Crystal & Case & Theory & Remark & ¹⁷O quadrupole coupling C_Q (eQV_zz/h) [MHz] \\
\hline
amorphous-phase InGaZnO$_4$ & O atom (bonded to 1 In, 2 Ga and 1 Zn; 3.84 Å from the defect) at an O vacancy (charge +2; the missing O was bonded to 1 In, 1 Ga and 1 Zn; nearest metals In at 2.1 Å, Ga at 2.3 Å, Zn at 2.4 Å, In at 3.0 Å and In at 3.4 Å) & HSE06 on r2SCAN geometries & such values missed their lab check; a learned potential made the glass & -2.66 \\